According to r2SCAN meta-GGA, hexagonal RbSi in P-62m has a static dielectric constant ε_0 of 8.
According to r2SCAN+D3(BJ)-ATM, HfS2 in P21/c has a static dielectric constant ε_0 of 20. Experiment gives HfS2 (CdI2 type, P-3m1) a static permittivity of 23.1 (in the basal plane, 298 K, from oscillator fit to reflectance, infrared reflectance).
At the r2SCAN meta-GGA level, In2Al3As3P2 in Imm2 (at 4 GPa) shows a static dielectric constant ε_0 of 11.
At the r2SCAN meta-GGA level, monoclinic Ba2SiS2Se2 in P2_1/m shows a static dielectric constant ε_0 of 11.